Calculated properties

Mo (space group Im-3m), Cu-S pair (Cu on Mo's site and S on Mo's site), 108-site supercell, 2.96 Å apart, on lattice sites 2.73 Å apart, sharing no host neighbours by r2SCAN meta-GGA => shortest S-Mo distance 2.48 Å, displacement of S off the lattice site 0.25 Å